{"formula": "Al5Ag2Ni", "sg": "#25", "case": "-2.4% biaxial strain in the (001) plane", "xc": "DFT-PBE", "DOS within ~0.2 eV of E_F [states/eV per atom]": 0.401}
{"formula": "Ga2Au2Gd", "sg": "#129", "xc": "PBE+U", "largest single-site spin moment (m_max) [μB]": 6.960}
{"formula": "GeSiO2S2", "sg": "#5", "xc": "DFT-PBEsol", "remark": "without LO-TO splitting", "highest-frequency Γ mode without LO–TO splitting [1/cm]": 1025}
{"formula": "InPr3C", "sg": "#221", "xc": "PBE+D4+U", "DOS within ~0.2 eV of E_F [states/eV per atom]": 0.580, "spin polarisation in the vicinity of the Fermi level [%]": 4.84, "largest single-site spin moment (m_max) [μB]": 1.942}
{"formula": "thenardite (anhydrous sodium sulfate)", "sg": "#70", "case": "+3% uniaxial strain along [100]", "xc": "DFT (LDA)", "E(ε) − E(0) [meV/atom]": 2.375, "σ_uniaxial (tensile > 0) [GPa]": 2.225}
{"formula": "Pd2GeSi", "sg": "#4", "xc": "rev-vdW-DF2", "remark": "doubtful: it includes the strain energy of another functional's geometry", "ΔH_f [eV/atom]": -0.37}
{"formula": "Se (elemental selenium)", "sg": "#221", "xc": "SevenNet-l3i5 (machine-learned potential)", "aggregate compressional wave velocity V_P [km s⁻¹]": 3.947, "speed of sound (shear waves, polycrystal) [km s⁻¹]": 1.313, "θ_D^el [K]": 157.3, "lab value": "Se (amorphous): longitudinal speed of sound 1.83 km/s, transverse speed of sound 0.96 km/s (290 K); Se (trigonal, P3121): Debye temperature 151 K (measured at about half the Debye temperature)"}
{"formula": "HfSiS", "sg": "#129", "case": "-1% biaxial strain in the (001) plane", "xc": "DFT-PBEsol", "lowest zone-center optical phonon frequency (negative if imaginary) [1/cm]": 95.01}